First-principles data

Task: estimate the r2SCAN result for AlBO3 (30-1) (C2/c, monoclinic).
Answer: surface energy 1.26 J/m2

Q: What does r2SCAN give for YAl3Ge3 (10-11) (R-3, rhombohedral)?
A: The surface energy is 0.84 J/m2.

Task: estimate the r2SCAN result for LiCaPO4 (10-11) (P31c, trigonal).
Answer: surface energy 0.86 J/m2

Task: estimate the r2SCAN result for the (010) surface of AgMgF5 (C2/c).
Answer: surface energy 0.38 J/m2